DFT results

[DFT (r2SCAN)] Rb2AgTlI4 (space group P2/m): lowest optical phonon frequency at Γ (imaginary shown as negative) = -35.60 cm-1
[PET-OMat-S (machine-learned potential)] KNaIn2Si2 (space group P4mm): lowest optical phonon frequency at Γ (imaginary shown as negative) = 76.97 cm-1
[DFT (r2SCAN)] SrO (space group P63/mmc): lowest optical phonon frequency at Γ (imaginary shown as negative) = 116.2 cm-1, average lattice thermal conductivity at room temperature = 8.827 W/m-K, κ_lat ⊥ c at room temperature = 8.478 W/m-K, phonon thermal conductivity along the c-axis at room temperature = 9.526 W/m-K, orientation-averaged phonon thermal conductivity at room temperature for isotopically pure material = 8.855 W/m-K; vs measured: SrO (Fm-3m): thermal conductivity = 10 W/(m K) (ceramic, 298 K); SrO (cubic, Fm-3m): thermal conductivity = 5 W/(m K) (293 K); SrO (rocksalt, Fm-3m): thermal conductivity = 0.12 W/(cm K) (298 K)
[DFT (PBEsol)] Hg2SnSiAs4 (space group I-4), (001) in-plane biaxial strain of +1%: lowest optical phonon frequency at Γ (imaginary shown as negative) = 23.27 cm-1
[hybrid DFT (HSE06)] TiSi2-type TiGe2: lowest optical phonon frequency at Γ (imaginary shown as negative) = 96.04 cm-1
[rVV10] BiRhCl6 (space group C2): lowest optical phonon frequency at Γ (imaginary shown as negative) = -35.70 cm-1
[DFT (PBEsol)] In4NAs2Sb (space group I-4): lowest optical phonon frequency at Γ (imaginary shown as negative) = 46.97 cm-1
[DFT (PBEsol)] Mo2Ru4AgAl (space group R-3m): lowest optical phonon frequency at Γ (imaginary shown as negative) = 116.2 cm-1, basal-plane resistivity due to electron-phonon scattering at room temperature = 66.13 μΩ·cm, c-axis electron-phonon resistivity at room temperature = 43.84 μΩ·cm, λ_e-ph = 0.338, conduction-electron mean free path at room temperature = 6.843 nm
[hybrid DFT (HSE06)] Rh2O3(II)-type In2O3, (010) in-plane biaxial strain of +1.5%: lowest optical phonon frequency at Γ (imaginary shown as negative) = 96.23 cm-1
[rev-vdW-DF2] tungstenite (WS2) (space group P63/mmc), +2.25% shear deformation between [11-20] and [0001]: lowest optical phonon frequency at Γ (imaginary shown as negative) = 21.99 cm-1
[DFT (PBEsol)] FeSi (space group P6/mmm), on the lattice of FeGe: lowest optical phonon frequency at Γ (imaginary shown as negative) = 168.9 cm-1
[DFT (PBEsol)] ScY2LuO6 (space group P3m1): lowest optical phonon frequency at Γ (imaginary shown as negative) = 75.78 cm-1, average electronic part of the relative permittivity = 4.710, long-wavelength refractive index n_∞ averaged over polarisation directions = 2.170, n_e − n_o = -0.053
[DFT (r2SCAN)] Al2CS (space group P-4m2): lowest optical phonon frequency at Γ (imaginary shown as negative) = 236.7 cm-1, average lattice thermal conductivity at room temperature = 92.23 W/m-K, κ_lat ⊥ c at room temperature = 104.7 W/m-K, phonon thermal conductivity along the c-axis at room temperature = 67.32 W/m-K, orientation-averaged phonon thermal conductivity at room temperature for isotopically pure material = 94.71 W/m-K
[DFT (r2SCAN)] CdSbP (space group C2), +1.5% [100] uniaxial strain: lowest optical phonon frequency at Γ (imaginary shown as negative) = 49.33 cm-1
[DFT (PBEsol)] KMg2Cd2Sb3 (space group R-3m): lowest optical phonon frequency at Γ (imaginary shown as negative) = 34.04 cm-1
[DFT (PBEsol)] MoWAl (space group Cmcm): lowest optical phonon frequency at Γ (imaginary shown as negative) = -57.51 cm-1
[hybrid DFT (HSE06)] Ca3BN3 (space group P4/mmm): lowest optical phonon frequency at Γ (imaginary shown as negative) = 109.6 cm-1
[Stillinger-Weber (force field)] Cd2STe (space group Pmn21), at 1.5 GPa: lowest optical phonon frequency at Γ (imaginary shown as negative) = 59.55 cm-1
[hybrid DFT (HSE06)] CdVO3 (space group Cmcm): lowest optical phonon frequency at Γ (imaginary shown as negative) = 70.21 cm-1
[r²SCAN+D3(BJ)] Zn4SeS3F4 (space group P1): lowest optical phonon frequency at Γ (imaginary shown as negative) = 28.86 cm-1, average electronic part of the relative permittivity = 3.501, long-wavelength refractive index n_∞ averaged over polarisation directions = 1.871
[DFT (PBEsol)] Cr2Ta2C3 (space group C2/m): lowest optical phonon frequency at Γ (imaginary shown as negative) = 133.8 cm-1
[DFT (r2SCAN)] Ga2AlNP2 (space group P3m1), +3% biaxial strain in the (0001) plane: lowest optical phonon frequency at Γ (imaginary shown as negative) = 73.96 cm-1
[PBEsol+D3] KLaS2 (space group R-3m), [1-100] axis strained by +3%, remaining dimensions unchanged: lowest optical phonon frequency at Γ (imaginary shown as negative) = 89.97 cm-1
[DFT (r2SCAN)] In3Al2N2P3 (space group R3m), +1.2% [1-100] uniaxial strain: lowest optical phonon frequency at Γ (imaginary shown as negative) = 42.97 cm-1